## MgO in Fm-3m, N on O's site next to a vacancy of O, charge +2, spin 1/2, about C2 symmetry, nucleus: Mg with 5 O at 2.08 to 2.13 Å and 1 N at 2.22 Å, 2.22 Å from the atom with the most spin, mean of 2 alike
HSE06 results
remark: the sign means little, as η is near 1
²⁵Mg quadrupolar coupling constant C_Q: 1.35 MHz
η_EFG: 0.94

## α-aluminum oxide in R-3c, Mg–Ge complex (Mg(Al)–Ge(Al)), charge +1, spin 1/2, about C1 symmetry, nucleus: Mg with 6 O at 1.93 to 2.11 Å, part of the defect, 2.01 Å from the atom with the most spin
PBEsol on HSE06 geometries results
remark: HSE06, which gave the structure, may spread the hole too far; the sign means little, as η is near 1
²⁵Mg quadrupolar coupling constant C_Q: -5.22 MHz

## ordered Hf0.5Zr0.5O2 in Pc, Mg–C complex (Mg(Hf)–C(O)), polar orthorhombic phase, Hf and Zr in alternate (001) planes, charge +1, spin 1/2, on the O site with 2 Hf and 1 Zr at a mean 2.11 Å, about C1 symmetry, nucleus: Mg with 6 O at 1.95 to 2.31 Å and 1 C at 2.23 Å, part of the defect, 2.23 Å from the atom with the most spin
HSE06 results
remark: this charge is never the stable one
²⁵Mg quadrupolar coupling constant C_Q: -8.65 MHz
η_EFG: 0.84
site spin magnetisation (Voronoi-cell integration): 0.020 electrons
p-projected spin magnetization within the atom's PAW sphere: 0.002 electrons
d-projected spin magnetization within the atom's PAW sphere: 0.003 electrons

## zinc-blende gallium phosphide, vacancy–Mg complex (V(P)–Mg(Ga)), charge -3, spin 1/2, about Cs symmetry, nucleus: Mg with 3 P at 2.59 to 2.64 Å and 3 Ga at 2.80 to 2.95 Å, part of the defect, 2.94 Å from the atom with the most spin
r2SCAN on HSE06 geometries results
²⁵Mg quadrupolar coupling constant C_Q: -2.92 MHz
site spin magnetisation (Voronoi-cell integration): 0.063 electrons

## bixbyite indium(III) oxide, Mg–Mg complex (Mg(In)–Mg(In)), charge -1, spin 1/2, on the In site with 6 O at a mean 2.18 Å and the In site with 6 O at a mean 2.19 Å, about C1 symmetry, nucleus: Mg with 6 O at 2.10 to 2.18 Å, part of the defect, 2.1 Å from the atom with the most spin
HSE06 results
remark: this charge is never the stable one; the sign means little, as η is near 1
²⁵Mg quadrupolar coupling constant C_Q: 4.33 MHz
η_EFG: 0.92

## β-Ga2O3 in C2/m, Mg on Ga's site next to N on O's site, charge +3, spin 1/2, on the O site with 3 Ga at a mean 1.91 Å and the Ga site with 6 O at a mean 2.00 Å, about C1 symmetry, nucleus: Mg with 5 O at 1.93 to 2.17 Å, part of the defect, 2.62 Å from the atom with the most spin
HSE06 results
remark: the sign means little, as η is near 1
²⁵Mg quadrupolar coupling constant C_Q: -12.3 MHz
η_EFG: 0.96

## c-boron nitride, H–Mg complex (H(i)–Mg(B)), charge -1, spin 1/2, about C3v symmetry, nucleus: Mg with 1 H at 1.67 Å and 4 N at 1.80 to 1.85 Å, part of the defect, 1.67 Å from the atom with the most spin
r2SCAN on HSE06 geometries results
remark: this charge is never the stable one
²⁵Mg quadrupolar coupling constant C_Q: -11.7 MHz
site spin magnetisation (Voronoi-cell integration): 0.015 electrons